compound & symmetry & system & theory & remark & result \\
\hline
VS2 & P6_3/mmc & - & PBE+D3(BJ) & - & near-Fermi-level density of states (DOS, window half-width ≈ 0.4 eV) 0.501 states/eV per atom; electron spin polarization in an energy window around EF -14.81 %; maximum site-projected spin moment 0.703 μ_B \\
FePtNi6 & Fm-3m & neutral Pt vacancy, calculated in a cell of 32 atoms & r²SCAN & - & near-Fermi-level density of states (DOS, window half-width ≈ 0.4 eV) 0.848 states/eV per atom; electron spin polarization in an energy window around EF -63.69 %; M_tot per cell 31.7 μ_B; maximum site-projected spin moment 3.288 μ_B \\
ScGaSb2 & R-3m & - & GGA-PBEsol & - & near-Fermi-level density of states (DOS, window half-width ≈ 0.4 eV) 0.634 states/eV per atom \\
ZrNb3Si2C6 & P3m1 & N on the C site (site 5 of 6), 16.7% N doping & rSCAN & - & near-Fermi-level density of states (DOS, window half-width ≈ 0.4 eV) 0.390 states/eV per atom \\
LiAg2Ga & Fm-3m & neutral Ag-on-Li antisite, 32-atom cell & GGA-PBEsol & - & near-Fermi-level density of states (DOS, window half-width ≈ 0.4 eV) 0.290 states/eV per atom \\
CeNiAs & P63/mmc & neutral Ni vacancy, 24-atom cell & GGA-PBE & doubtful & near-Fermi-level density of states (DOS, window half-width ≈ 0.4 eV) 1.713 states/eV per atom; electron spin polarization in an energy window around EF 60.74 % \\
Ti3Co2PdGe3 & Amm2 & - & GGA-PBE & - & near-Fermi-level density of states (DOS, window half-width ≈ 0.4 eV) 0.780 states/eV per atom; electron spin polarization in an energy window around EF -0.95 %; maximum site-projected spin moment 0.403 μ_B \\
YTiGe & P4/nmm & - & rev-vdW-DF2 & - & near-Fermi-level density of states (DOS, window half-width ≈ 0.4 eV) 1.066 states/eV per atom \\
TaWS4 & P-6m2 & Sb on the S site (next to 3 W), 6.25% Sb doping & r2SCAN+D3(BJ) & - & near-Fermi-level density of states (DOS, window half-width ≈ 0.4 eV) 0.497 states/eV per atom \\
InLiO & P4/mmm & - & GGA-PBE & - & near-Fermi-level density of states (DOS, window half-width ≈ 0.4 eV) 0.160 states/eV per atom \\
HfTi3Si8 & C222 & - & GGA-PBE & - & near-Fermi-level density of states (DOS, window half-width ≈ 0.4 eV) 0.349 states/eV per atom; TiSi2–HfSi2 mixing energy (Fddd endmembers as reference) 13.62 meV atom⁻¹ \\
CoNiSi4 & P-1 & neutral interstitial Si, calculated in a cell of 36 atoms & GGA-PBE & - & near-Fermi-level density of states (DOS, window half-width ≈ 0.4 eV) 0.199 states/eV per atom \\
Nb4TaC3N2 & Amm2 & - & GGA-PBE & - & near-Fermi-level density of states (DOS, window half-width ≈ 0.4 eV) 0.584 states/eV per atom; Nb4TaN5–Nb4TaC5 mixing energy (Amm2 endmembers as reference) -25.55 meV atom⁻¹ \\
GaSb & I-4m2 & Sn on the Ga site, 12.5% Sn doping & GGA-PBE & - & near-Fermi-level density of states (DOS, window half-width ≈ 0.4 eV) 0.432 states/eV per atom \\
Ti4CN3 & R-3m & - & GGA-PBEsol & - & near-Fermi-level density of states (DOS, window half-width ≈ 0.4 eV) 0.361 states/eV per atom \\
Ba-122 (BaFe2As2) & - & P on the As site, 25% P doping & vdW-DF-cx & doubtful & near-Fermi-level density of states (DOS, window half-width ≈ 0.4 eV) 0.733 states/eV per atom \\